We ran DFT (PBEsol) on the FeCoB(110) surface in No. 69 (7.1 Å thick layer) and found that its workfunction is 4.6 eV.

We ran PBE+rVV10L on a (110)-oriented slab of ZrC (zirconium monocarbide) (~8 Å thick, outermost Zr replaced by Hf) and found that its workfunction is 3.8 eV.

When a 2D slab of SiTe2 (silicon ditelluride) in No. 164 (layer number N = 1) is calculated with DFT-LDA, the workfunction is 5.0 eV.

We ran DFT (PBE) on a (001)-oriented surface of modderite (cobalt arsenide) (8.8 Å thick layer) and found that its workfunction is 4.9 eV.